Calculated properties

Ba₃SnTi₂O₉ (Amm2, orthorhombic) | rigid-ion Morse (force field) (remark: doubtful; without LO-TO splitting) | top zone-centre optical mode: 705 cm-1